Computed values

According to BEEF-vdW on rescaled rev-vdW-DF2 geometries, Cl incorporated interstitially just under the mixed Al–Ru termination of RuAl(110) (Cl areal density 1.3 nm⁻², energetically preferred site between 2.15 and 4.3 Å deep) (remark: the same calculation in rev-vdW-DF2 missed its lab check on pure metals; metastable, as a structure with a displaced host atom lies lower) has an absorption energy (Cl taken from gaseous HCl minus ½ H2, negative if exothermic) of 5.14 eV and an energy relative to Cl on the surface of 6.38 eV.
At the RPBE on rescaled rev-vdW-DF2 geometries level, subsurface Cl_i at the Si/Ti-terminated C54-TiSi2(131) surface (a < b < c convention, 1.4 Cl nm⁻², most stable subsurface site at a depth of 2.15–4.3 Å) (remark: the same calculation in rev-vdW-DF2 missed its lab check on pure metals; a host atom moved far off its site; metastable, as a structure with a displaced host atom lies over 1 eV lower) shows an absorption energy (Cl taken from gaseous HCl minus ½ H2, negative if exothermic) of 4.97 eV and an energy relative to Cl on the surface of 6.63 eV.
At the rev-vdW-DF2 level, subsurface phosphorus occupying an interstitial position in Si-terminated PtSi(011) (axes b < a < c, 1.3 P atoms/nm², most stable site 2.37 to 4.73 Å deep) (remark: this method missed its lab check on pure metals; metastable, as a structure with a displaced host atom lies lower) shows an absorption energy (P taken from gaseous PH3 minus 3/2 H2, negative if exothermic) of 2.87 eV and an energy relative to P on the surface of 3.15 eV.
At the RPBE on rescaled rev-vdW-DF2 geometries level, S at a subsurface interstitial site of the Si-terminated hexagonal-phase MoSi2(10-11) surface (S in its lowest-energy position at depths up to 2.15 Å, 1.4 atoms nm⁻²) (remark: the same calculation in rev-vdW-DF2 missed its lab check on pure metals; a host atom moved far off its site; metastable, as a structure with a displaced host atom lies over 1 eV lower) shows an absorption energy (S taken from gaseous H2S minus H2, negative if exothermic) of 4.17 eV and an energy relative to S on the surface of 5.32 eV.